First-principles data

Crystal, System, Theory, Remark, Result
oxygen vacancy in amorphous tin–zinc oxide (Sn:Zn atomic ratio 1:1), "site average, EF at the conduction-band edge, referenced to ½O₂", HSE06 (relaxed in HSE06), "a learned potential made the glass; not checked against measurements; some of its traps are shallow in r2SCAN, and may ionise in a larger cell", charged-state formation energy (q = 0) 3.11 eV
SiH₃SiH₂ adsorbed on Si-terminated NbSi₂(101̄2) precovered with 6.5 Br per nm², simulation cell of 1.53 nm² in the surface plane, r²SCAN+rVV10//rev-vdW-DF2, "the same calculation in rev-vdW-DF2 missed its lab check on clean surfaces; the surface itself rearranges; the layer rearranges into a higher form than its reference, and a lower one may exist; an adsorbed state may be short-lived", formation energy relative to SiH₄(g) and H₂(g) -0.40 eV